Calculated properties

formula  symmetry  system  method  remark  highest optical phonon frequency at Γ [cm⁻¹]
LaLi  Pm-3m  on the lattice of LaMg  PET-OMAD-S (machine-learned potential)  without LO-TO splitting  275
LiCaPb  P$\bar{6}$m2  -  PBEsol  without LO-TO splitting  340
HfTa$_{2}$Nb$_{2}$C$_{5}$  Imm2  -  PET-OMAD-S (machine-learned potential)  without LO-TO splitting  653
TiPtGe  F$\bar{4}$3m  on the lattice of HfPtGe  PBEsol  without LO-TO splitting  202